Computed values

r²SCAN+rVV10 predicts that tetragonal silver zinc tin sulfide (001) grown on orthorhombic barium titanate (100) has an interface separation energy of 0.822 J/m^2, a minimum atom–atom distance between film and substrate of 2.52 angstrom and an interface dipole of -0.0801 eV.
r²SCAN+rVV10 gives I4/mcm KN3(001) on C2/m Ga2O3(100) an interface separation energy of 0.355 J/m^2, a minimum atom–atom distance between film and substrate of 2.20 angstrom and an interface dipole of -0.363 eV.